Formula & Symmetry & Case & Functional & Remark & Result \\
\hline
PS2 & P-3m1 & - & HSE06+D3(BJ) & - & density of states within about 0.4 eV of the Fermi level 0.296 states/eV per atom \\
GaTi6Si & P-6m2 & aluminum incorporated on the silicon sublattice (Al_Si), 1 in 6 & DFT (PBEsol) & - & density of states within about 0.4 eV of the Fermi level 0.971 states/eV per atom \\
PdRhLaSbAs & P4/nmm & - & DFT (r2SCAN) & - & density of states within about 0.4 eV of the Fermi level 0.410 states/eV per atom \\
Pt7Cu & Fm-3m & Sn substituting for Cu, 25% Sn & hybrid DFT (HSE06) & doubtful & density of states within about 0.4 eV of the Fermi level 0.834 states/eV per atom \\
AlGaNi2Co2Ti2 & P-4m2 & neutral cobalt vacancy (V_Co), 32-atom cell & r²SCAN+rVV10 & - & density of states within about 0.4 eV of the Fermi level 0.334 states/eV per atom; spin polarisation near the Fermi level 57.32 %; net spin moment of the cell 12.99 μB; largest spin moment on one atom 1.449 μB \\
Mo3TaSi2Ge6 & Pm & neutral tantalum-on-molybdenum antisite (Ta_Mo) (next to 5 Ge and 4 Si), 24-atom cell & HISS & - & density of states within about 0.4 eV of the Fermi level 0.203 states/eV per atom \\
A15 SnTa3 & - & cadmium incorporated on the tantalum sublattice (Cd_Ta), 1 in 24 & HISS & - & density of states within about 0.4 eV of the Fermi level 0.545 states/eV per atom \\
Cu4Au2Pt3 & C2/m & - & DFT (r2SCAN) & - & density of states within about 0.4 eV of the Fermi level 0.445 states/eV per atom \\
MoBaSbO6 & P312 & neutral oxygen self-interstitial (O_i), 27-atom cell & hybrid DFT (HSE06) & - & density of states within about 0.4 eV of the Fermi level 0.093 states/eV per atom \\
Zr2Ni2Ge3 & P21/m & - & DFT (LDA) & - & density of states within about 0.4 eV of the Fermi level 0.496 states/eV per atom \\
TiTaCo2 & P4/mmm & neutral Ti-on-Ta antisite, 32-atom cell & r²SCAN+rVV10 & - & density of states within about 0.4 eV of the Fermi level 0.758 states/eV per atom \\
OsThSi3 & I4mm & - & DFT (PBEsol) & - & density of states within about 0.4 eV of the Fermi level 0.386 states/eV per atom \\